Within DFT-PBEsol, the band of the Hf-N stretch of NH2 bonded to Hf (mixed with the motion of the slab's own bonds; one mode per cell) at the reacting site after the step N-H* + N-Hf(NH2)3* → (N)2Hf(NH2)2* + NH3 (earlier: HfCl4 binds at N-H and loses Cl as HCl, then NH3 replaces the grafted group's Cl with NH2, releasing HCl (three times)) on β-Si3N4(0001) surface terminated with 6.0 NH2 and 6.0 NH per nm² (1.5 nm² per periodic cell) (remark: such values missed their lab check in r2SCAN+rVV10; the product may have lower forms; less sure, as it couples to atoms that were held) is found to have a harmonic frequency of 570 cm-1. Within rev-vdW-DF2, the band of the Si-O stretch of OH bonded to Si (mixed with the motion of the slab's own bonds; one mode per cell) at the reacting site before the step O-H* + SiMe3(NMe2) → O-SiMe3* + HNMe2 on silylated α-cristobalite SiO2(101) (OSiMe3 coverage 2.4 nm⁻², OH coverage 2.4 nm⁻²) (1.6 nm² per periodic cell) (remark: such values missed their lab check in r2SCAN+rVV10; one of several forms of this termination) is found to have a harmonic frequency of 928 cm-1. A gain peak (mostly the O-H stretch of weakly hydrogen-bonded OH bonded to Si) in the infrared difference spectrum (after less before, reacting groups only, field normal to the surface, 20 cm-1 line width) of the step O-H* + MoO2Cl2 → O-MoO2Cl* + HCl on fully OH-passivated Si(111) (one group on each first-layer atom) (1.2 nm² per periodic cell) was studied in r²SCAN+rVV10 (remark: an idealized termination; the product may have lower forms), where its harmonic frequency equals 3743 cm-1. A gain peak (mostly the symmetric C-H stretch of CH3 bonded to N) in the infrared difference spectrum (after less before, reacting groups only, field normal to the surface, 20 cm-1 line width) of the step SiMe3(NMe2) → SiMe3* + NMe2* on clean germanium (100) surface with p(2×2) dimer buckling (1.3 nm² per periodic cell) was studied in r²SCAN+rVV10 (remark: the product may have lower forms), where its harmonic frequency equals 2927 cm-1.